Simulation summary

formula; space group; case; theory; remark; result
PdPt₅GeSi₅; P4mm; neutral vacant platinum site (VPt) (site 5 of 5), 48-atom cell; DFT (r2SCAN); -; "mean outward shift of the defect site's first shell of neighbours -0.027 Å; largest shift of a host atom 0.202 Å"
CdCN₂; C2/m; -; DFT (PBEsol); -; static dielectric constant 11.8
TiTaW₂; P3̄m1; hafnium-for-titanium substitution (HfTi) (next to 6 Ta and 8 W), 16.7% Hf; DFT (PBEsol); -; density of states within about 0.4 eV of the Fermi level 0.972 states/eV per atom
Mg3Zn2O5; R-3m; -; HSE06+D4; -; "calculated widest gap near the Fermi level 4.438 eV; calculated gap between filled and empty levels 4.438 eV"
CSi₇; R3m; hydrogen-for-carbon substitution (HC), 1 in 4; PW91; doubtful: it includes the strain energy of another functional's geometry; substitution energy -1.36 eV
Zn₃Cd₂S₄Se; Cm; -; DFT (r2SCAN); -; "density 4.665 g/cm³; mean distance to the nearest neighbour 2.388 Å; lattice constant a 20.61 Å; lattice constant b 3.964 Å; lattice constant c 5.686 Å; β of the conventional cell 105.7 °"
InGaAl₂P₄; Pm; germanium-for-phosphorus substitution (GeP) (next to 1 Al, 2 Ga and 1 In), 12.5% Ge; DFT (PBE); -; "lattice constant a 6.986 Å; lattice constant b 3.995 Å; lattice constant c 6.864 Å; mean distance from the doped site to its 4 nearest neighbours 2.491 Å; change in volume per atom 1.726 %"
Th₂CeO₆; Immm; -; DFT (r2SCAN); -; "lattice constant a 3.928 Å; lattice constant b 5.549 Å; lattice constant c 11.76 Å; density 9.069 g/cm³; mean distance to the nearest neighbour 2.385 Å; shortest distance between two atoms 2.375 Å"